Simulation summary

ordered Na0.5Li1.5MoTcO6 (No. 201); r²SCAN+U; computed least direct gap 0.68 eV
NaFeO2 (Fdd2); HSE; computed least direct gap 4.45 eV; density 3.15 g/cm³; energy above competing phases 85 meV/atom; vs measured: NaFeO2 (phase not stated): density = 4.05 g/cm³
OsScO4 (No. 109); HSE; computed least direct gap 1.65 eV
La2GeTe4 (No. 11); r²SCAN+rVV10; computed least direct gap 0.24 eV
Cu3Si2O7 (No. 164); r²SCAN+U; computed least direct gap 1.90 eV
Ga2Ca2Te5 (No. 61), NSP calculation; r²SCAN; computed least direct gap 1.34 eV
lithium iron arsenate (No. 7); r²SCAN+U; computed least direct gap 2.16 eV
NbYO3 (No. 57); r²SCAN; computed least direct gap 1.64 eV
Ga2GeS (No. 122); HSE; computed least direct gap 1.65 eV; computed band gap with spin-orbit coupling 1.62 eV
Nb2AlScTe6 (No. 164); HSE06+D3; computed least direct gap 0.54 eV; density 6.39 g/cm³
Ti2GeO3 (No. 36); r²SCAN+U; computed least direct gap 0.35 eV
NiTeSe5 (P1); r²SCAN+rVV10; computed least direct gap 0.43 eV